## PtNiGeSi (Pmc21), (010) surface, 11.8 Å film
MACE-MPA-0 (machine-learned potential) results
surface energy σ: 1.5 J m-2